Relaxed structures from a DFT study of interstitial H in amorphous In-Sb oxide (In:Sb = 5:1)

They can include metastable forms and reference structures, such as a clean host or a free molecule. Learned potentials proposed many of the starting structures, and made any amorphous part.

A periodic cell (HIn50O100Sb10, charge +1), relaxed in r2SCAN:
161
Lattice="12.7614 0 0 0 12.7614 0 0 0 12.7614" pbc="T T T"
O 12.438 6.298 0.19
O 2.904 11.875 0.153
O 9.078 1.741 0.476
O 9.578 11.447 0.474
In 7.19 0.419 0.763
O 12.192 1.792 0.873
In 4.682 2.54 0.897
O 4.099 9.547 0.885
In 1.226 0.544 1.044
O 2.585 2.373 1.121
Sb 1.449 6.316 1.085
In 8.304 9.947 1.065
O 12.231 11.885 1.122
In 4.867 5.961 1.21
In 10.535 0.421 1.429
O 7.843 5.237 1.418
O 5.147 0.453 1.536
O 10.509 4.407 1.488
O 6.657 2.433 1.615
In 11.418 7.606 1.551
O 1.654 9.972 1.785
In 8.659 3.293 1.905
O 1.022 4.599 1.921
O 3.117 6.934 1.925
In 4.565 11.314 1.938
O 9.303 7.797 2.091
In 12.011 3.299 2.37
O 6.046 7.242 2.44
O 6.583 10.36 2.446
O 0.592 7.381 2.518
O 8.147 0.082 2.573
O 4.267 4.462 2.684
O 11.401 9.373 2.718
O 10.329 1.981 2.938
In 2.423 3.398 2.973
In 0.1 10.878 2.969
O 1.39 12.62 3.034
In 2.632 8.679 3.141
O 9.01 10.398 3.142
In 7.878 6.317 3.195
In 5.842 1.652 3.448
O 4.149 10.127 3.666
O 3.591 1.739 3.824
In 5.878 8.794 3.818
Sb 7.537 11.511 3.843
O 7.854 2.575 3.918
O 0.527 2.717 3.887
Sb 9.889 8.836 3.855
O 11.6 12.126 4.143
O 5.836 12.472 4.135
O 10.875 7.209 4.218
O 8.128 8.03 4.457
O 8.956 4.901 4.597
In 4.361 5.409 4.621
O 6.456 5.382 4.574
O 1.025 9.369 4.575
In 0.424 0.763 4.699
O 12.644 5.414 4.678
O 3.333 7.332 4.683
In 0.211 7.429 4.72
In 9.603 1.319 4.754
O 5.553 2.875 5.134
O 2.805 4.005 5.085
O 6.768 10.312 5.2
Sb 7.396 3.851 5.328
O 8.569 12.334 5.261
O 10.464 9.636 5.501
Sb 3.606 2.221 5.716
In 10.664 5.609 5.679
In 4.826 11.295 5.661
In 0.674 3.907 5.825
O 5.659 7.944 5.775
O 11.323 1.266 6.003
In 11.279 11.594 6.158
O 3.988 0.384 6.288
O 1.614 1.957 6.264
O 3.554 9.759 6.338
O 0.716 12.125 6.336
O 8.774 2.556 6.388
In 7.587 7.915 6.532
Sb 3.86 7.813 6.603
In 1.437 10.113 6.617
O 11.526 4.081 6.764
O 4.132 5.893 6.767
O 9.401 6.772 6.939
O 12.157 7.215 6.862
O 1.874 7.891 7.002
O 6.855 4.121 7.16
In 7.826 11.666 7.285
O 6.904 0.884 7.41
In 10.613 8.628 7.407
O 8.525 9.565 7.447
O 4.059 2.808 7.464
O 12.161 10.091 7.541
O 9.889 12.205 7.54
O 1.298 5.029 7.569
In 10.654 2.476 7.673
O 5.621 11.306 7.672
In 1.108 0.658 8.034
Sb 7.637 2.569 8.14
In 4.867 0.761 8.261
In 3.425 4.632 8.346
Sb 0.742 6.872 8.289
O 4.462 8.177 8.453
O 9.074 3.95 8.642
O 7.328 7.321 8.565
O 2.163 10.623 8.559
O 12.412 2.238 8.853
O 2.88 0.685 9.039
In 9.002 5.978 8.998
In 4.2 10.229 9.036
O 9.012 1.517 9.215
O 6.122 2.316 9.323
In 0.433 4.085 9.385
O 12.168 5.901 9.436
O 2.336 6.441 9.361
O 9.91 7.916 9.411
In 8.175 9.147 9.507
O 8.3 11.26 9.548
In 10.339 12.062 9.511
O 12.541 12.514 9.454
O 0.296 8.297 9.595
In 0.345 10.444 9.592
O 4.949 5.073 9.674
O 2.38 3.575 9.831
In 5.736 6.931 9.781
O 4.793 12.073 10.118
O 6.191 9.479 10.225
O 11.063 10.311 10.369
In 6.705 11.704 10.727
O 7.572 5.888 10.773
In 5.657 3.562 10.902
In 11.477 7.608 10.854
In 12.231 1.575 11.031
H 7.732 4.886 10.966
In 3.186 0.313 11.063
O 10.539 3.048 11.072
In 2.923 7.195 11.134
O 3.409 9.441 11.069
Sb 8.972 1.947 11.233
O 10.408 0.468 11.256
O 7.755 3.455 11.361
O 7.404 0.755 11.475
O 0.21 3.658 11.478
O 10.108 6.094 11.537
O 4.196 2.106 11.628
O 1.388 1.153 11.733
O 0.757 10.512 11.712
O 4.949 7.159 11.812
In 2.264 3.333 11.905
In 5.59 9.134 12.233
In 11.287 4.56 12.307
O 2.477 5.455 12.416
In 11.397 10.676 12.4
O 7.644 8.464 12.519
O 1.7 8.018 12.618
O 10.99 8.657 12.583
O 5.107 4.364 12.737
In 8.422 6.55 12.663
Sb 2.326 9.948 12.694
O 6.598 11.097 12.726

A periodic cell (HIn50O100Sb10, charge +1), relaxed in HSE06:
161
Lattice="12.7614 0 0 0 12.7614 0 0 0 12.7614" pbc="T T T"
O 5.117 4.361 0.003
O 2.866 11.886 0.108
O 12.461 6.275 0.259
O 9.053 1.734 0.469
O 9.622 11.44 0.465
In 7.159 0.433 0.75
O 4.117 9.59 0.83
O 12.202 1.774 0.862
In 4.668 2.522 0.887
In 1.23 0.533 1.024
In 8.276 10.021 1.047
O 2.585 2.38 1.122
Sb 1.464 6.304 1.117
O 12.239 11.881 1.11
In 4.866 5.917 1.274
In 10.543 0.422 1.379
O 7.877 5.222 1.435
O 5.124 0.43 1.525
O 10.519 4.327 1.501
In 11.456 7.635 1.531
O 6.625 2.414 1.635
O 1.679 9.986 1.776
In 8.656 3.27 1.901
O 3.133 6.938 1.921
O 1.04 4.597 1.96
In 4.575 11.294 1.954
O 9.385 7.716 2.14
In 12.022 3.247 2.371
O 6.564 10.348 2.437
O 8.098 0.033 2.546
O 6.051 7.201 2.463
O 0.625 7.389 2.539
O 4.245 4.467 2.73
O 11.414 9.367 2.735
O 10.336 1.907 2.93
In 2.425 3.384 2.99
In 0.107 10.885 2.954
O 1.365 12.64 3.019
In 2.605 8.668 3.144
O 8.979 10.35 3.123
In 7.887 6.29 3.213
In 5.837 1.619 3.456
O 4.141 10.081 3.634
O 3.596 1.744 3.841
In 5.859 8.774 3.798
Sb 9.895 8.813 3.844
Sb 7.521 11.481 3.831
O 7.873 2.572 3.906
O 0.524 2.711 3.901
O 5.819 12.438 4.123
O 11.639 12.091 4.176
O 10.896 7.233 4.302
O 8.136 8.013 4.443
O 8.941 4.899 4.636
O 6.441 5.328 4.557
O 1.028 9.359 4.588
In 0.421 0.755 4.707
In 4.352 5.42 4.653
O 12.664 5.429 4.719
O 3.324 7.33 4.694
In 0.216 7.431 4.743
In 9.594 1.298 4.752
O 2.82 3.992 5.103
O 5.583 2.808 5.152
O 6.747 10.283 5.169
O 8.531 12.329 5.241
Sb 7.393 3.824 5.321
O 10.416 9.645 5.49
Sb 3.611 2.219 5.724
In 10.667 5.606 5.685
In 4.843 11.294 5.683
In 0.688 3.916 5.839
O 5.649 7.928 5.757
O 11.302 1.264 5.994
In 11.287 11.576 6.165
O 4.015 0.395 6.295
O 1.621 1.958 6.265
O 3.55 9.767 6.308
O 8.759 2.538 6.388
O 0.724 12.135 6.352
In 7.579 7.956 6.497
Sb 3.855 7.829 6.596
In 1.439 10.119 6.613
O 11.527 4.075 6.75
O 4.115 5.916 6.784
O 9.393 6.794 6.921
O 12.172 7.219 6.894
O 1.887 7.905 7.024
O 6.859 4.103 7.141
In 7.839 11.692 7.295
O 6.912 0.883 7.45
In 10.615 8.621 7.374
O 8.511 9.582 7.426
O 4.048 2.82 7.462
O 12.157 10.082 7.518
O 9.899 12.197 7.539
O 1.297 5.041 7.592
In 10.653 2.481 7.652
O 5.629 11.303 7.673
In 1.111 0.662 8.038
Sb 7.636 2.581 8.142
In 4.871 0.782 8.264
Sb 0.754 6.885 8.306
In 3.421 4.639 8.357
O 4.475 8.216 8.427
O 7.295 7.339 8.526
O 2.16 10.62 8.549
O 9.055 3.974 8.617
O 12.395 2.257 8.86
In 8.938 5.996 8.922
O 2.883 0.689 9.034
In 4.186 10.245 9.046
O 9.011 1.559 9.214
O 6.121 2.342 9.315
In 0.426 4.096 9.394
O 2.346 6.476 9.373
O 9.874 7.913 9.389
O 12.546 12.515 9.434
O 12.199 5.916 9.458
In 8.16 9.161 9.457
O 8.304 11.268 9.538
In 10.348 12.069 9.508
O 0.267 8.31 9.58
In 0.346 10.448 9.582
O 4.968 5.068 9.658
In 5.708 6.938 9.737
O 2.369 3.613 9.85
O 4.796 12.084 10.115
O 6.225 9.499 10.24
O 11.072 10.333 10.363
In 6.71 11.713 10.712
O 7.611 5.917 10.757
In 11.44 7.621 10.817
In 5.655 3.576 10.908
H 7.747 4.926 10.941
In 12.219 1.606 11.03
In 3.181 0.333 11.053
O 10.518 3.067 11.111
O 3.389 9.445 11.052
O 10.404 0.5 11.227
Sb 8.961 1.963 11.228
In 2.916 7.193 11.161
O 7.744 3.459 11.342
O 7.414 0.755 11.468
O 0.192 3.669 11.483
O 4.189 2.124 11.625
O 10.135 6.14 11.636
O 1.379 1.178 11.72
O 4.951 7.176 11.739
O 0.763 10.494 11.697
In 2.24 3.34 11.913
In 5.607 9.121 12.22
In 11.285 4.575 12.335
O 2.47 5.451 12.438
In 11.426 10.669 12.387
O 1.726 8.02 12.645
O 7.621 8.452 12.632
O 11.053 8.664 12.563
In 8.415 6.55 12.685
Sb 2.332 9.954 12.679
O 6.632 11.111 12.706

A periodic cell (HIn50O100Sb10, charge +1), relaxed in r2SCAN:
161
Lattice="12.7614 0 0 0 12.7614 0 0 0 12.7614" pbc="T T T"
O 2.869 11.768 0.231
O 9.144 11.202 0.331
In 5.061 2.355 0.6
O 9.248 1.515 0.673
In 7.561 12.671 0.848
O 3.981 9.415 0.905
Sb 1.444 6.295 1.027
O 12.026 11.883 1.043
In 1.239 0.577 1.118
O 2.839 2.226 1.131
In 4.776 5.956 1.183
In 8.327 9.563 1.208
O 12.319 1.933 1.355
O 7.819 5.32 1.385
In 11.29 7.429 1.428
O 10.565 4.593 1.536
O 5.494 0.437 1.588
In 8.637 3.368 1.602
O 1.44 9.73 1.58
In 4.593 11.336 1.63
O 6.65 2.713 1.92
O 0.983 4.571 1.892
In 10.751 0.584 1.954
O 3.016 6.968 1.96
O 9.239 7.767 2.102
O 0.387 7.218 2.398
O 6.009 7.315 2.366
O 6.676 10.505 2.389
O 11.328 9.257 2.574
O 4.165 4.582 2.707
O 8.377 0.14 2.772
In 11.963 3.624 2.794
In 0.006 10.766 2.804
In 2.474 3.328 2.878
In 2.646 8.802 3.041
O 1.385 12.424 2.985
O 10.184 2.362 3.134
In 7.782 6.338 3.184
O 9.057 10.36 3.188
In 5.756 1.674 3.497
O 4.15 10.268 3.508
In 5.79 8.906 3.664
Sb 9.92 8.767 3.85
O 3.569 1.661 3.926
O 0.655 2.659 3.941
Sb 7.641 11.521 3.915
O 11.492 12.177 3.854
O 10.841 7.112 4.2
O 6.01 12.552 4.34
O 7.617 2.367 4.431
O 8.151 8.024 4.441
O 0.923 9.297 4.423
O 12.461 5.184 4.53
O 6.312 5.513 4.54
In 0.448 0.693 4.58
O 8.802 4.855 4.61
In 4.195 5.484 4.588
In 0.185 7.278 4.559
O 3.139 7.405 4.638
In 9.444 1.465 4.864
O 2.717 4.002 5.117
O 6.804 10.236 5.124
O 5.314 3.122 5.155
Sb 7.148 3.982 5.329
O 10.568 9.614 5.438
O 8.697 12.259 5.402
O 5.538 8.068 5.615
In 10.57 5.507 5.698
In 4.853 11.417 5.703
O 11.368 1.182 5.762
Sb 3.547 2.263 5.793
In 0.648 3.824 5.85
In 11.107 11.649 6.019
O 3.431 9.923 6.196
O 0.614 12.075 6.175
O 1.628 1.87 6.342
In 7.465 8.428 6.398
O 4.077 0.505 6.53
Sb 3.782 7.97 6.489
In 1.284 10.09 6.466
O 4.101 6.05 6.693
O 12.178 7.094 6.736
O 9.011 2.467 6.779
O 11.502 3.967 6.777
O 9.393 6.852 6.827
O 1.807 8.001 6.944
O 7.025 4.204 7.207
In 10.662 8.572 7.379
In 7.823 11.869 7.413
O 4.001 2.978 7.541
O 8.724 9.757 7.461
O 12.07 10.159 7.481
In 10.891 2.125 7.591
O 1.316 5.008 7.556
O 5.798 11.072 7.555
O 9.99 12.549 7.592
O 6.834 1.023 7.734
In 1.29 0.354 7.982
Sb 0.733 6.869 8.216
Sb 7.796 2.669 8.323
In 3.468 4.845 8.282
O 7.221 7.572 8.292
O 4.405 8.413 8.298
O 2.046 10.9 8.425
In 4.798 1.25 8.575
In 8.648 6.07 8.66
O 12.546 2.195 8.844
In 4.129 10.407 8.896
O 8.889 4.114 9.102
O 2.772 0.953 9.249
O 2.392 6.738 9.187
In 0.529 4.035 9.412
O 9.832 7.781 9.41
O 0.027 8.31 9.355
O 12.531 12.474 9.41
O 9.024 1.556 9.474
O 6.241 2.757 9.512
O 12.287 5.85 9.47
In 8.292 9.225 9.497
In 10.298 12.077 9.529
In 0.249 10.396 9.553
O 8.244 11.356 9.556
In 5.703 7.343 9.675
O 4.821 5.483 9.752
O 4.823 12.219 9.898
O 2.514 4.145 10.06
O 6.276 9.42 10.211
O 10.913 10.278 10.33
O 7.383 6.1 10.58
In 6.63 11.755 10.741
In 11.464 7.42 10.793
In 12.309 1.401 10.893
In 6.284 4.28 10.903
H 9.735 5.064 10.926
In 3.111 6.322 11.038
O 3.546 9.839 11.016
In 3.166 0.086 11.144
O 10.487 0.314 11.347
O 10.695 2.89 11.26
Sb 9.079 1.838 11.455
O 4.19 1.888 11.54
O 0.384 3.447 11.464
O 10.081 5.727 11.559
O 0.676 10.345 11.646
O 7.449 0.7 11.662
O 1.351 0.979 11.819
In 2.429 3.098 11.921
O 4.887 7.126 11.906
O 8.043 3.422 11.972
In 5.481 9.105 12.2
O 1.901 7.766 12.337
In 11.132 10.668 12.373
In 11.592 4.27 12.539
In 8.218 6.422 12.462
O 7.526 8.363 12.522
O 10.838 8.513 12.468
Sb 2.293 9.76 12.558
O 5.203 4.346 12.651
O 2.62 5.175 12.685
O 12.479 6.237 12.73
O 6.158 11.104 12.653

A periodic cell (HIn50O100Sb10, charge +1), relaxed in HSE06:
161
Lattice="12.7614 0 0 0 12.7614 0 0 0 12.7614" pbc="T T T"
O 12.429 6.231 0.052
O 2.93 11.771 0.154
O 9.138 11.194 0.337
In 4.996 2.344 0.645
O 9.226 1.522 0.687
In 7.551 12.642 0.839
O 3.986 9.435 0.86
Sb 1.424 6.284 1.032
In 1.227 0.678 1.107
O 2.81 2.292 1.119
O 11.978 11.914 1.068
In 4.798 5.967 1.216
In 8.328 9.569 1.227
O 12.31 1.99 1.293
O 7.781 5.403 1.335
In 8.492 3.427 1.389
In 11.357 7.588 1.405
O 5.482 0.426 1.573
O 10.466 4.394 1.551
O 1.469 9.816 1.59
In 4.602 11.319 1.618
In 10.762 0.636 1.928
O 6.599 2.733 1.937
O 0.986 4.583 1.903
O 3.007 6.97 1.921
O 9.296 7.803 2.099
O 0.425 7.274 2.395
O 6.013 7.313 2.407
O 6.656 10.474 2.379
O 11.351 9.316 2.624
O 4.139 4.627 2.73
O 8.293 0.11 2.76
In 11.95 3.579 2.808
In 0.03 10.826 2.808
In 2.481 3.352 2.9
O 1.345 12.524 2.949
In 2.607 8.774 3.026
In 7.789 6.343 3.178
O 9.023 10.346 3.204
O 10.387 2.168 3.301
In 5.8 1.638 3.514
O 4.11 10.224 3.455
In 5.733 8.9 3.668
O 3.59 1.695 3.92
Sb 9.926 8.783 3.856
Sb 7.592 11.495 3.905
O 0.673 2.67 3.952
O 11.554 12.117 3.97
O 10.86 7.143 4.198
O 5.944 12.498 4.309
O 7.679 2.345 4.431
O 8.192 7.994 4.442
O 0.948 9.277 4.443
O 12.49 5.217 4.508
O 6.324 5.475 4.527
In 0.425 0.713 4.616
O 8.803 4.865 4.589
In 4.217 5.49 4.62
In 0.182 7.294 4.554
O 3.147 7.388 4.65
In 9.474 1.373 4.941
O 5.362 3.074 5.144
O 2.749 4.01 5.123
O 6.762 10.201 5.102
Sb 7.173 3.952 5.294
O 8.591 12.249 5.392
O 10.527 9.612 5.457
In 10.573 5.529 5.637
O 5.535 8.02 5.611
In 4.854 11.416 5.746
Sb 3.566 2.273 5.784
In 0.684 3.873 5.832
O 11.402 1.108 5.908
In 11.185 11.61 6.074
O 3.459 9.895 6.173
O 0.719 12.062 6.174
O 1.652 1.898 6.344
In 7.461 8.379 6.364
O 4.096 0.519 6.51
Sb 3.787 7.95 6.488
In 1.326 10.07 6.475
O 11.511 3.998 6.677
O 4.083 6.038 6.735
O 12.206 7.145 6.734
O 9.034 2.371 6.824
O 9.443 6.825 6.834
O 1.849 8.006 7.011
O 7.086 4.152 7.166
In 10.652 8.572 7.357
In 7.815 11.823 7.418
O 4.047 2.992 7.51
O 1.285 5.052 7.548
O 8.673 9.691 7.452
O 12.104 10.133 7.465
In 10.924 2.255 7.594
O 5.79 11.07 7.58
O 9.911 12.362 7.571
O 6.839 1.002 7.797
In 1.324 0.343 7.95
Sb 0.718 6.888 8.222
O 7.229 7.48 8.233
Sb 7.808 2.653 8.335
In 3.432 4.824 8.333
O 4.388 8.389 8.295
O 2.068 10.865 8.435
In 4.807 1.246 8.539
In 8.687 6.037 8.639
O 12.486 2.283 8.89
In 4.124 10.372 8.94
O 8.963 4.084 9.037
O 2.818 0.888 9.199
O 2.301 6.616 9.284
O 12.545 12.518 9.349
In 0.516 4.097 9.444
O 12.235 5.885 9.444
O 9.809 7.79 9.414
O 0.054 8.327 9.38
O 9.006 1.537 9.503
O 6.251 2.806 9.499
In 8.248 9.191 9.463
In 10.292 12.095 9.509
In 5.718 7.291 9.591
In 0.264 10.427 9.552
O 8.236 11.301 9.584
O 4.726 5.526 9.838
O 2.486 3.856 9.912
O 4.816 12.184 9.931
O 6.263 9.31 10.185
O 10.969 10.339 10.323
O 7.359 6.044 10.548
In 6.638 11.78 10.734
In 11.448 7.452 10.771
In 12.313 1.442 10.872
In 6.19 4.279 10.927
H 9.749 5.093 10.952
O 3.533 9.637 10.992
In 3.165 0.161 11.13
In 3.117 6.659 11.121
O 10.508 0.318 11.333
O 10.676 2.888 11.295
Sb 9.089 1.814 11.46
O 0.366 3.503 11.485
O 4.186 1.927 11.558
O 10.068 5.76 11.589
O 0.729 10.428 11.631
O 7.475 0.684 11.67
O 1.339 1.009 11.81
In 2.433 3.179 11.885
O 8.02 3.392 11.954
O 4.937 7.107 12.041
In 5.503 9.096 12.184
In 8.188 6.466 12.402
O 1.822 7.841 12.395
O 10.909 8.588 12.431
In 11.114 10.743 12.351
O 7.556 8.395 12.517
In 11.575 4.25 12.591
O 2.534 5.26 12.551
Sb 2.305 9.815 12.559
O 6.18 11.086 12.621
O 5.18 4.327 12.701

A periodic cell (HIn50O100Sb10, charge -1), relaxed in r2SCAN:
161
Lattice="12.7614 0 0 0 12.7614 0 0 0 12.7614" pbc="T T T"
O 2.913 11.786 0.207
O 9.205 1.787 0.646
O 9.493 11.488 0.575
In 4.793 2.466 0.788
O 4.045 9.446 0.911
In 7.367 0.602 1.028
Sb 1.384 6.302 0.992
O 12.238 11.878 1.048
In 1.212 0.565 1.113
In 8.263 9.911 1.064
O 12.215 1.782 1.22
O 2.653 2.323 1.154
O 7.658 5.363 1.236
O 10.569 4.62 1.34
In 4.83 5.967 1.251
In 11.259 7.507 1.448
O 5.293 0.493 1.576
O 1.542 9.749 1.636
In 4.624 11.324 1.719
In 10.619 0.409 1.786
O 6.715 2.564 1.859
O 0.973 4.606 1.892
O 3 6.897 1.919
In 8.715 3.573 1.97
O 9.203 7.947 2.045
O 0.38 7.264 2.376
O 5.964 7.389 2.391
In 11.944 3.483 2.461
O 6.614 10.535 2.459
O 11.347 9.352 2.586
O 4.266 4.479 2.727
O 8.335 0.244 2.838
In 0.098 10.776 2.845
In 2.407 3.41 2.95
In 7.784 6.461 3.018
O 1.434 12.454 3.012
O 10.21 2.285 3.071
In 2.713 8.711 3.066
O 9.003 10.492 3.176
O 4.151 10.246 3.564
In 5.755 1.915 3.671
O 9.08 4.944 3.75
In 5.827 8.9 3.801
Sb 9.87 8.895 3.783
O 11.502 12.146 3.816
O 3.421 1.669 3.884
O 0.507 2.707 3.878
Sb 7.551 11.588 3.93
O 10.817 7.258 4.167
O 5.947 12.681 4.323
O 7.652 2.671 4.437
O 8.11 8.119 4.401
O 0.989 9.279 4.439
In 0.4 0.722 4.536
O 12.442 5.313 4.569
O 6.533 5.497 4.601
In 0.15 7.338 4.564
O 3.356 7.332 4.617
In 4.431 5.226 4.744
In 9.363 1.452 4.773
O 2.59 4.041 5.101
O 5.101 3.139 5.218
O 6.73 10.348 5.183
O 10.489 9.688 5.426
O 8.632 12.294 5.412
Sb 7.798 4.313 5.518
In 10.493 5.552 5.501
O 11.299 1.132 5.7
In 4.785 11.42 5.687
Sb 3.416 2.258 5.759
In 0.507 3.859 5.807
O 5.639 8.044 5.75
In 11.12 11.661 5.989
O 0.616 12.061 6.147
O 3.451 9.835 6.186
O 1.473 1.885 6.291
In 7.604 8.156 6.447
O 3.905 0.455 6.47
Sb 3.821 7.888 6.492
In 1.329 10.071 6.491
O 11.295 3.931 6.696
O 12.155 7.194 6.739
O 8.935 2.292 6.782
O 4.131 5.966 6.772
O 9.411 6.874 6.849
O 1.838 7.926 6.932
O 6.742 3.91 7.194
In 10.645 8.631 7.334
O 8.615 9.75 7.441
In 7.751 11.76 7.374
In 10.838 1.982 7.545
O 1.199 5.016 7.515
O 12.09 10.165 7.474
O 3.813 2.878 7.556
O 5.66 11.111 7.597
O 9.993 12.505 7.612
O 6.713 0.861 7.686
In 1.224 0.388 7.947
H 9.704 4.17 7.901
Sb 7.598 2.519 8.221
Sb 0.685 6.873 8.2
In 3.372 4.758 8.334
O 4.354 8.313 8.343
O 7.334 7.486 8.403
O 2.077 10.832 8.421
In 4.699 1.125 8.484
O 9.087 4.18 8.659
O 12.46 2.196 8.803
In 4.163 10.346 8.967
In 8.919 6.176 9.106
O 2.75 0.8 9.216
O 2.275 6.555 9.255
O 8.861 1.602 9.434
In 0.406 4.063 9.363
O 12.155 5.898 9.404
O 9.908 8.04 9.374
O 0.141 8.335 9.412
O 12.527 12.504 9.414
O 6.119 2.635 9.501
In 8.187 9.26 9.487
In 0.293 10.437 9.547
In 5.709 7.238 9.628
O 8.218 11.372 9.592
In 10.293 12.077 9.563
O 2.372 3.792 9.89
O 4.668 5.454 9.853
O 4.82 12.197 10.018
O 6.18 9.382 10.16
O 11.012 10.346 10.386
O 7.279 6.002 10.551
In 11.485 7.602 10.817
In 6.652 11.834 10.842
In 12.249 1.503 10.92
In 6.079 4.172 10.924
O 10.591 2.981 11.039
O 3.561 9.678 11.031
In 3.116 6.623 11.095
In 3.158 0.191 11.17
O 10.418 0.441 11.307
O 9.993 6.079 11.298
Sb 9.002 1.96 11.41
O 0.22 3.563 11.454
O 4.121 1.992 11.624
O 0.76 10.405 11.643
O 7.42 0.775 11.72
O 7.949 3.537 11.671
O 1.315 1.056 11.802
In 2.286 3.172 11.886
O 4.955 7.12 11.995
In 11.269 4.578 12.152
In 5.544 9.101 12.197
In 8.22 6.451 12.367
O 1.873 7.85 12.381
O 7.659 8.481 12.421
In 11.305 10.705 12.418
O 2.471 5.246 12.51
O 10.942 8.654 12.52
Sb 2.343 9.814 12.595
O 5.093 4.351 12.724
O 12.427 6.336 12.706
O 6.395 11.017 12.721

A periodic cell (HIn50O100Sb10, charge -1), relaxed in HSE06:
161
Lattice="12.7614 0 0 0 12.7614 0 0 0 12.7614" pbc="T T T"
O 7.557 8.536 0.018
O 12.409 6.31 0.219
O 2.865 11.873 0.155
O 9.595 11.524 0.417
O 9.004 1.943 0.502
O 4.068 9.577 0.841
In 7.155 0.711 0.865
O 12.117 1.79 0.896
In 4.665 2.585 0.989
In 8.197 10.177 1.025
In 1.162 0.578 1.056
O 2.551 2.41 1.141
Sb 1.415 6.346 1.091
O 12.191 11.934 1.126
In 4.843 5.966 1.175
O 5.132 0.516 1.334
O 7.738 5.292 1.319
In 10.451 0.483 1.445
O 10.559 4.43 1.388
In 11.414 7.638 1.565
O 1.641 9.973 1.768
In 4.572 11.383 1.796
O 6.645 2.563 1.918
O 1.017 4.631 1.929
O 3.094 6.946 1.881
In 8.725 3.52 2.116
O 9.343 7.784 2.098
In 11.996 3.331 2.33
O 8.238 0.124 2.499
O 5.954 7.271 2.473
O 0.59 7.432 2.499
O 6.519 10.53 2.459
O 11.324 9.5 2.593
O 4.29 4.472 2.707
In 0.095 10.895 2.949
O 10.249 2.06 2.991
In 2.395 3.453 2.998
O 1.359 12.647 3.017
In 7.817 6.416 3.084
In 2.666 8.697 3.118
O 8.908 10.451 3.087
O 4.153 10.217 3.589
In 5.865 1.982 3.782
O 9.179 4.949 3.797
In 5.893 8.889 3.792
Sb 9.851 8.918 3.768
Sb 7.503 11.663 3.808
O 3.518 1.799 3.852
O 0.468 2.726 3.851
O 10.99 7.393 4.12
O 11.625 12.11 4.148
O 5.865 12.7 4.1
O 8.058 8.158 4.346
O 7.808 2.699 4.4
O 1.018 9.404 4.537
O 12.679 5.495 4.589
O 3.335 7.309 4.638
In 0.387 0.771 4.686
In 4.519 5.248 4.727
In 0.278 7.474 4.749
In 9.574 1.411 4.849
O 6.643 5.528 4.806
O 2.664 4.07 5.09
O 6.709 10.527 5.204
O 8.623 12.364 5.198
O 5.191 3.18 5.303
In 10.62 5.62 5.25
O 10.36 9.715 5.433
In 4.718 11.353 5.589
Sb 3.46 2.295 5.748
Sb 7.916 4.243 5.682
O 5.636 8.085 5.736
In 0.612 3.978 5.781
O 11.328 1.175 6.035
O 3.891 0.427 6.242
O 1.487 1.978 6.249
O 3.455 9.76 6.19
In 11.235 11.612 6.156
O 0.704 12.13 6.341
O 11.365 4.01 6.373
In 7.563 7.677 6.406
O 9.483 6.849 6.541
Sb 3.837 7.838 6.507
In 1.384 10.117 6.594
O 8.894 2.247 6.747
O 4.138 5.92 6.755
O 12.186 7.225 6.865
O 1.866 7.873 6.952
In 7.779 11.457 7.117
O 6.758 0.558 7.284
In 10.551 8.566 7.257
O 8.361 9.444 7.348
O 6.893 3.807 7.439
O 12.093 10.072 7.479
In 10.729 2.509 7.649
O 3.793 2.76 7.559
O 1.214 5.035 7.589
O 9.786 12.038 7.569
O 5.33 11.245 7.67
H 10.346 4.955 7.872
In 1.023 0.679 8.009
Sb 7.438 2.122 8.094
In 4.652 0.564 8.252
In 3.415 4.664 8.348
Sb 0.738 6.912 8.283
O 7.315 7.098 8.391
O 4.413 8.175 8.361
O 9.853 4.461 8.54
O 2.087 10.566 8.534
O 12.421 2.323 8.844
O 2.733 0.584 9.104
In 4.097 10.161 9.062
O 8.914 1.644 9.267
O 5.96 1.942 9.342
O 2.339 6.487 9.337
O 9.844 7.935 9.3
In 8.031 9.032 9.368
O 12.422 12.554 9.405
In 0.468 4.143 9.454
In 8.847 5.935 9.503
O 12.25 5.965 9.514
In 10.212 12.01 9.543
O 0.271 8.354 9.552
In 0.283 10.492 9.564
O 8.17 11.166 9.561
O 4.967 5.068 9.652
In 5.694 6.976 9.73
O 2.394 3.662 9.9
O 6.115 9.255 10.187
O 4.714 11.99 10.189
O 11.058 10.338 10.413
In 5.654 3.525 10.831
O 7.4 6.431 10.849
In 11.399 7.724 10.752
In 6.656 11.784 10.76
In 12.177 1.595 11.016
O 7.743 3.526 10.998
O 3.337 9.413 11.047
In 3.169 0.34 11.127
O 10.505 3.092 11.07
O 10.322 0.546 11.194
In 2.87 7.178 11.152
Sb 8.92 2.037 11.26
O 0.184 3.639 11.501
O 10.028 6.147 11.458
O 7.402 0.789 11.568
O 4.16 2.131 11.665
O 0.743 10.537 11.698
O 1.325 1.153 11.754
In 2.255 3.344 11.947
O 4.831 7.136 11.891
In 11.269 4.642 12.235
In 5.58 9.074 12.23
O 2.405 5.461 12.419
In 11.407 10.662 12.454
O 1.656 8.032 12.61
O 11.019 8.647 12.552
O 5.112 4.322 12.73
In 8.33 6.627 12.653
Sb 2.297 9.946 12.679
O 6.485 11.066 12.678
